We ran PET-OMAD-S (machine-learned potential) on a (11-20)-oriented surface of rhombohedral Au₃ZnSn₃ (space group #148) (7.9 Å film) and found that its surface energy is 0.59 J m⁻².
When the (001) surface of Ba2In2O5 (space group C2/m) (5.9 Å film) is calculated with SCAN+rVV10 (remark: doubtful: it includes the strain energy of another functional's geometry), the surface energy is 1.34 J m⁻².
When a (110)-oriented surface of cubic ScPd₂Ga (space group #225) (11.1 Å film) is calculated with HSE06 (remark: doubtful: it includes the strain energy of another functional's geometry), the surface energy is 1.26 J m⁻².
When a (100)-oriented surface of orthorhombic CdZn₄S₅ (space group #44) (7.7 Å film) is calculated with HSEsol (remark: doubtful: it includes the strain energy of another functional's geometry), the surface energy is 0.49 J m⁻².
When the (010) surface of AuSnInSe3 (space group Cmcm) (13.9 Å film) is calculated with GAM (remark: doubtful: it includes the strain energy of another functional's geometry), the surface energy is 0.08 J m⁻².
When a (001)-oriented surface of tetragonal TiVSn (space group #139) (14.3 Å film) is calculated with r²SCAN, the surface energy is 0.93 J m⁻².
We ran HSE06 on a (111)-oriented surface of L12 Mn₃Sb (space group #221) (6.5 Å film) (remark: doubtful: it includes the strain energy of another functional's geometry) and found that its surface energy is 1.23 J m⁻².
We ran PBEsol on a (110)-oriented surface of tetragonal Ru₄Ir₄Ni (space group #139) (11.3 Å film) and found that its surface energy is 3.64 J m⁻².